DFT results

| crystal | space group | system | theory | remark | static relative permittivity | observed |
|---|---|---|---|---|---|---|
| monoclinic lithium triniobate | Cm, #8 | - | GGA-PBEsol | - | 30.6 | LiNb3O8 (P21/c): static permittivity = 34 (ceramic, at microwave frequency) |
| trigonal SrAl<sub>2</sub>C<sub>2</sub> | P-3m1, #164 | - | GGA-PBEsol | - | 22.5 | - |
| monoclinic Cd<sub>5</sub>MgS<sub>4</sub>TeSe | Pm, #6 | - | r²SCAN | doubtful | 9.1 | - |
| rhombohedral BeZn<sub>3</sub>S<sub>4</sub> | R3m, #160 | +1.6% uniaxial strain along [1-100] | r²SCAN | - | 8.5 | - |
| trigonal InAl<sub>2</sub>N<sub>3</sub> | P3m1, #156 | +2.25% biaxial strain in the (10-10) plane | r²SCAN | doubtful | 10.0 | - |
| β-Ga2Se3 | Cc | +4.5% biaxial strain in the (010) plane | GGA-PBEsol | doubtful | 12.7 | - |
| monoclinic ordered Mg<sub>2</sub>In<sub>0.5</sub>Ga<sub>0.5</sub>AsN<sub>4</sub> | Pm, #6 | - | r²SCAN | - | 9.1 | - |
| MgCd2ZnSe4 | Pm | at 2 GPa | r²SCAN | - | 8.5 | - |